First-principles data

## wurtzite SiGe (P63mc), (10-10) surface, 10.1 Å film, hydrogen-capped
PBEsol results
z$_{max}$ − z$_{min}$ of the non-H nuclei in the slab: 7.803 Å
minimum interatomic distance excluding H atoms: 2.382 Å